Calculated properties

## Pb3SeTe2 (I4/mmm)
PBEsol results
average volume per atom: 31.8 Å3/atom

## W3S5Te (Cm)
PBE+D3(BJ) results
average volume per atom: 18.8 Å3/atom

## KNa2AuO2 (Pnnm), chlorine dopant on an oxygen site (Cl_{O}), doped with 12.5% chlorine
PBE results
calculated max. energy gap near E_F: 1.373 eV
calculated energy gap between occupied and unoccupied states: 0.000 eV

## CoCuAl2 (P4/mmm)
PBE results
magnetic moment: 0.12 Bohr magnetons per atom

## ordered Ga1.5Al0.5O3 (Cm), silicon dopant on a gallium site (Si_{Ga}) (site 2 of 3), substituted fraction x = 1/9
PBE results
a: 12.42 Å
cell length b: 3.035 Å
length of lattice vector c: 5.813 Å
mean distance between the dopant and its 4 nearest neighbours: 1.670 Å
volume change per atom: 0.681 %

## CaPd2Si2 (I4/mmm), (100) surface, 4.2 Å film
PBEsol results
average nearest-neighbor distance ⟨d_NN⟩: 2.486 Å
geometric slab thickness excluding atomic radii: 2.249 Å
closest atom–atom distance: 2.374 Å

## TaVC2(110) slab (P4/mmm), thickness t = 10.8 Å
PW91 results
DOS within ~0.2 eV of E_F: 0.532 states/eV per atom

## Si3Ge2Sn (P3m1)
PBEsol results
remark: doubtful
VRH shear modulus G: 44.08 GPa
polycrystalline Young's modulus (Hill): 109.8 GPa
elastic tensor component C11: 132.8 GPa
elastic tensor component C12: 46.48 GPa
elastic tensor component C13: 33.51 GPa
elastic tensor component C33: 154.4 GPa

## lead sulphide(10-10) slab (P6_3mc), thickness t = 14.2 Å
PBE results
ionization potential (IP): 4.84 eV
experiment: PbS (Fm-3m): ionisation energy 5 eV (photoemission threshold)

## Sr2Ni2SiGe (Pmm2), neutral germanium vacancy (V_{Ge}), 24-atom supercell
PBEsol results
DOS within ~0.4 eV of E_F: 0.733 states/eV per atom

## ordered Hf0.25Ti0.75O2 (Immm), niobium dopant on a titanium site (Nb_{Ti}) (site 2 of 2), doped with 16.7% niobium
PBE results
a: 6.118 Å
cell length b: 6.683 Å
length of lattice vector c: 6.689 Å
mean distance between the dopant and its 6 nearest neighbours: 2.007 Å
volume change per atom: 1.756 %

## YInSi2O7 (C2)
r2SCAN results
remark: doubtful: it includes the strain energy of another functional's geometry
E_form: -3.04 eV per atom